{"formula": "Au_5 cluster on low-cristobalite SiO2(101) with 4.9 single silanol groups per square nanometre", "case": "putative global minimum, unreacted with the surface", "xc": "PBEsol", "remark": "the same calculation in r2SCAN+rVV10 missed its lab check; may include a change of the surface itself", "energy cost of splitting off one atom as an isolated adatom [eV]": 1.79}
{"formula": "Rh_5 cluster adsorbed on a freestanding MoS2 monolayer with a top-side S vacancy concentration of 1/16", "case": "putative global minimum, unreacted with the surface", "xc": "PBEsol", "remark": "the same calculation in r2SCAN+rVV10 missed its lab check; each separated part has a vacancy of its own; rests on an intact structure that is metastable against reacting with the surface", "energy cost of splitting off one atom as an isolated adatom [eV]": -0.74}
{"formula": "a 4-atom W cluster on Si(111), with one CH3 on each top Si atom", "case": "lowest form found, unreacted with the surface", "xc": "r²SCAN+rVV10", "remark": "this method missed its lab check; may include a change of the surface itself; rests on an intact structure that is metastable against reacting with the surface; the program warned about an electronic state", "energy cost of splitting off one atom as an isolated adatom [eV]": 5.15}